Computed values

PBEsol ΔSCF on HSE06 geometries run on Si₃N₄/GaN (polar faces), Si atom (bonded to 4 N at 1.71 to 1.78 Å; 3.4 Å from the defect's centre; 3.2 Å into the amorphous Si3N4 from the interface at the N face (000-1) of GaN) at an N vacancy (charge +3; 4.0 Å into the amorphous Si3N4 from the interface at the N face (000-1) of GaN) in a stack (remark: atoms' shifts narrowly missed their lab check; one small model of the interface; the frozen core made Si's shifts 12% too large in test molecules) finished: core-level shift (CLS) of Si 2p from its mean binding energy inside the pristine (defect-free) amorphous Si₃N₄ = 0.96 eV, Si 2p binding energy shift due to initial-state effects, relative to the line averaged over the interior of the amorphous Si₃N₄ before the defect is introduced = 1.08 eV, final-state term in ΔEB(Si 2p), taking the interior mean of the defect-free amorphous Si₃N₄ as zero = -0.12 eV
r2SCAN ΔSCF on HSE06 geometries run on SiO₂/GaN (polar faces), Si atom (bonded to 3 O at 1.58 to 1.60 Å and 1 F at 1.68 Å; bonded to the added F; 2.0 Å into the amorphous SiO2 from the interface at the Ga face (0001) of GaN) at an O vacancy with added F (charge +1; 1.0 Å into the amorphous SiO2 from the interface at the Ga face (0001) of GaN) in a stack (remark: atoms' shifts narrowly missed their lab check; one small model of the interface; the frozen core made Si's shifts 12% too large in test molecules) finished: core-level shift (CLS) of Si 2p from its mean binding energy inside the pristine (defect-free) amorphous SiO₂ = 0.66 eV
r2SCAN ΔSCF on HSE06 geometries run on SiO₂-on-silicon system with (110) substrate orientation, Si atom (bonded to 4 Si at 2.34 to 2.35 Å; 2.6 Å from the defect's centre; 8.7 Å into the Si from the interface) at interstitial H (charge -1; 8.4 Å into the Si from the interface) in a stack (remark: atoms' shifts narrowly missed their lab check; one small model of the interface; the frozen core made Si's shifts 12% too large in test molecules) finished: BE(Si 2p) − mean BE(Si 2p inside defect-free Si) = -0.53 eV
HSE06 ΔSCF run on SiO2 on the polar faces of 4H-SiC, Si atom (bonded to 4 C at 1.91 to 2.01 Å; 2.8 Å from the defect's centre; 1.1 Å into the 4H-SiC from the interface at the C face (000-1) of 4H-SiC) at an O vacancy (charge 0; 0.7 Å into the amorphous SiO2 from the interface at the C face (000-1) of 4H-SiC) in a stack (remark: atoms' shifts narrowly missed their lab check; one small model of the interface; the frozen core made Si's shifts 12% too large in test molecules) finished: ΔBE (Si 2p, same atom, with defect minus without) = 0.39 eV